Compound; Space group; Functional; Result
MgAl2Si6O16; P1; DFT (r2SCAN); "largest thin-film piezoelectric coefficient e31,f 0.20 C/m²; maximum harvesting FOM (e31,f)²/(ε_0ε_r) 0.92 GPa"
Ba2ScGaS5; Cmc21; r2SCAN+rVV10 and r2SCAN; "largest thin-film piezoelectric coefficient e31,f 0.36 C/m²; maximum harvesting FOM (e31,f)²/(ε_0ε_r) 1.2 GPa"
In2AlF9; P321; DFT (r2SCAN); "largest thin-film piezoelectric coefficient e31,f 0.34 C/m²; maximum harvesting FOM (e31,f)²/(ε_0ε_r) 2.2 GPa"
C4H5LiO6; P2_1; r2SCAN+rVV10 and r2SCAN; "largest thin-film piezoelectric coefficient e31,f 0.19 C/m²; maximum harvesting FOM (e31,f)²/(ε_0ε_r) 1.0 GPa"
Sn(BF4)F; Cc; r2SCAN+rVV10 and r2SCAN; "largest thin-film piezoelectric coefficient e31,f 0.48 C/m²; maximum harvesting FOM (e31,f)²/(ε_0ε_r) 2.6 GPa"
InAlCrF6; C2; r2SCAN+U and HSE06; "largest thin-film piezoelectric coefficient e31,f 0.31 C/m²; maximum harvesting FOM (e31,f)²/(ε_0ε_r) 1.4 GPa"
CaGa2As2O7; R32; DFT (r2SCAN); "largest thin-film piezoelectric coefficient e31,f 0.06 C/m²; maximum harvesting FOM (e31,f)²/(ε_0ε_r) 0.04 GPa"
BaLa4Si3O13; P6_3; DFT (r2SCAN); largest thin-film piezoelectric coefficient e31,f 0.54 C/m²
TlBSe3; Cc; DFT (r2SCAN); "largest thin-film piezoelectric coefficient e31,f 0.70 C/m²; maximum harvesting FOM (e31,f)²/(ε_0ε_r) 2.1 GPa"